First-principles data

r2SCAN gives a single manganese impurity atom in rock-salt HfC (Fm-3m) a ΔH_sol(Mn on Hf site) of 1.52 eV, a solution energy of Mn on the Hf site at saturation of 1.63 eV, a volume change per Mn atom substituting for Hf of -5.4 Å^3 and a solute–vacancy binding energy of Mn substituting for Hf of 0.67 eV.